Calculated properties

H at an interstitial site in amorphous In-Ga-Zn oxide (In:Ga:Zn = 1:3:6 at. ratio) (154-atom sample no. 2, Fermi level at the conduction band minimum, against ½H2) was studied in r²SCAN (remark: a learned potential made the glass; the activation energy is too high, to judge by measurements), where its E_form,min + E_mig (long-range), charge +1 equals 0.17 eV. the gas-phase protolysis RhCp(CO)2 + HCOOH → Rh(HCOO)(CO)2 + CpH was studied in PBE0-D3(BJ)//ωB97X-D3(BJ) (remark: the same calculation in ωB97M-V missed its lab check on activation energies; part of the path wasn't followed, so the barrier may be higher), where its activation enthalpy ΔH‡ at 298 K for the singlet pathway from isolated reactants equals 82.2 kJ mol⁻¹. an interstitial H2 molecule in a-InZnO with In:Zn = 5:1 (mean over sites beside voids) was studied in HSE06 (relaxed in HSE06) + transition-state theory with r²SCAN prefactors (remark: a learned potential made the glass; not checked against measurements), where its lg of the lowest-barrier H2 hop rate in s⁻¹ at 100 °C and charge 0 equals 0.5, its lg of the lowest-barrier H2 hop rate in s⁻¹ at 250 °C and charge 0 equals 3.9 and its lg of the lowest-barrier H2 hop rate in s⁻¹ at 400 °C and charge 0 equals 5.8. Within r²SCAN+rVV10//rev-vdW-DF2, Nb(CH3)3(a) → Nb(CH3)2(a) + CH3(a) at the Si-terminated NbSi2(10-12) surface (remark: the same calculation in rev-vdW-DF2 missed its lab check; the surface itself rearranges; an earlier saddle may be higher; only an estimate, as no saddle converged) is found to have a forward activation barrier from the adsorbed reactant of 0.33 eV.